DFT results

rev-vdW-DF2 predicts that H_ad on the Si-terminated CoSi₂(111) slab already carrying 8.1 Cl adatoms per nm² (1.12 nm² cell) (remark: the surface itself rearranges) has a shortest interfacial H–Co bond, adsorbate H to surface Co of 1.48 Å.